Q: What does transition-state theory on HSE06-D3(BJ)//r2SCAN+rVV10 give for the reaction SiH3CH3(g) → SiH2CH3* + H* (dissociative adsorption; SiH2CH3 goes to the Si atom and H to the Ge atom) at the two atoms of one dimer (bare Si and bare Ge) on clean Si0.5Ge0.5(001)-(2×1), coherently strained to the Si lattice constant (−2.0%) (2.36 nm² cell) (remark: r2SCAN+rVV10 missed its lab check on barriers; one random arrangement of the alloy)?
A: The log10 of the rate in s⁻¹ per unoccupied site for gas-phase reactant at 1 Torr crossing the barrier at 400 °C is 1.9, the log10 of the rate in s⁻¹ per unoccupied site for gas-phase reactant at 1 Torr crossing the barrier at 600 °C is 2.0, the log10 of the rate in s⁻¹ per unoccupied site for gas-phase reactant at 1 Torr crossing the barrier at 800 °C is 2.1, the log10 of the rate in s⁻¹ per unoccupied site for gas-phase reactant at 1 Torr crossing the barrier at 1000 °C is 2.1, the log10 of the rate constant in s⁻¹ from the adsorbed state at 400 °C is 8.0 and the log10 of the rate constant in s⁻¹ from the adsorbed state at 600 °C is 8.9.

Q: What does transition-state theory on HSE06-D3(BJ)//r2SCAN+rVV10 with a ωB97M-V cluster correction give for the etch step (*Si)GeBr3 + HF(g) → *SiH + GeBr3F(g) (HF breaking the last Ge-Si back bond) on Si(111), with one H on each top Si atom (1.15 nm² cell) (remark: r2SCAN+rVV10 missed its lab check on barriers; a lower path may exist)?
A: The base-10 logarithm of the forward rate per unoccupied site in s⁻¹, from the gas at 1 Torr, 25 °C is -36.9, the base-10 logarithm of the forward rate per unoccupied site in s⁻¹, from the gas at 1 Torr, 250 °C is -19.8, the base-10 logarithm of the forward rate per unoccupied site in s⁻¹, from the gas at 1 Torr, 600 °C is -10.7, the log10 of the rate constant (s⁻¹) from the adsorbed state at 25 °C is -31.0 and the log10 of the rate constant (s⁻¹) from the adsorbed state at 250 °C is -12.8.

Task: estimate the transition-state theory on RPBE//r2SCAN+rVV10 result for the ligand transfer O* + NbCl5 → O-NbCl4* + Cl*, which hands Cl to a top Si atom (originally bonded to 4 O) on amorphous SiO2 with 1.4 free OH per nm² (1.45 nm² cell) (remark: not checked against measurements; a higher saddle may lie on the way; a lower path may exist; one patch of a glass that a learned potential made; the site is in a strained three-membered ring; the surface is metastable, as it has a lower form).
Answer: base-10 logarithm of the forward rate per unoccupied site in s⁻¹, from the gas at 1 Torr, 150 °C -18.7, base-10 logarithm of the forward rate per unoccupied site in s⁻¹, from the gas at 1 Torr, 250 °C -15.1 and base-10 logarithm of the forward rate per unoccupied site in s⁻¹, from the gas at 1 Torr, 350 °C -12.7

Q: What does transition-state theory on ωB97M-V//r2SCAN+rVV10 with a CCSD(T) cluster correction give for the reaction O-H* + BCl3 → O-BCl2* + HCl (first ligand exchange) on Ge(100)-(2×1), with one OH and one H on each dimer, and every OH on the same side of the row (1.28 nm² cell) (remark: r2SCAN+rVV10 missed its lab check on barriers)?
A: The log10 of the rate in s⁻¹ per unoccupied site for gas-phase reactant at 1 Torr crossing the barrier at 400 °C is 4.0, the log10 of the rate constant in s⁻¹ from the adsorbed state at 100 °C is -0.7, the log10 of the rate constant in s⁻¹ from the adsorbed state at 200 °C is 2.3, the log10 of the rate constant in s⁻¹ from the adsorbed state at 300 °C is 4.3 and the log10 of the rate constant in s⁻¹ from the adsorbed state at 400 °C is 5.7.

Q: What does transition-state theory on HSE06-D3(BJ)//r2SCAN+rVV10 with a ωB97M-V cluster correction give for the reaction N-H* + SiH2I2 → N-SiHI2* + H2 (first ligand exchange) on β-phase Si3N4(0001) at coverages of 6.0 NH2 nm⁻² and 6.0 NH nm⁻² (1.50 nm² cell) (remark: r2SCAN+rVV10 missed its lab check on barriers)?
A: The log10 of the gas-surface reaction rate per available site (s⁻¹) at a reactant partial pressure of 1 Torr and 100 °C is -10.7, the log10 of the gas-surface reaction rate per available site (s⁻¹) at a reactant partial pressure of 1 Torr and 200 °C is -8.5, the log10 of the gas-surface reaction rate per available site (s⁻¹) at a reactant partial pressure of 1 Torr and 300 °C is -7.0, the log10 of the gas-surface reaction rate per available site (s⁻¹) at a reactant partial pressure of 1 Torr and 400 °C is -5.9, the log10 of the rate constant (s⁻¹) for reaction from the adsorbed state at 100 °C is -7.1 and the log10 of the rate constant (s⁻¹) for reaction from the adsorbed state at 200 °C is -2.9.